First-principles data

| compound | theory | remark | reaction energy for separately adsorbed reactants and products [eV] |
|---|---|---|---|
| CH2C(O)CHC(CH)O* + O* → CH2C(O)CHC(C)O* + OH* on Ru(10-11) | optB88-vdW//rev-vdW-DF2 | not checked against measurements | 0.24 |
| the reaction MoO(OH)Br2* → MoO2Br2* + H* on Mo(111) | rev-vdW-DF2 | this method puts whole depositions too far uphill | -0.91 |